{"compound": "B4 ZnO", "system": "silver–nitrogen defect pair (Ag_Zn–N_O), charge +2, spin 1, about Cs symmetry, nucleus: Zn with 4 O at 1.92 to 2.11 Å, 2.89 Å from the atom with the most spin, mean of 2 alike", "method": "PBEsol on HSE06 geometries", "C_Q(⁶⁷Zn) [MHz]": 40.7, "integrated spin magnetization in the atom's Voronoi volume [electrons]": 0.021}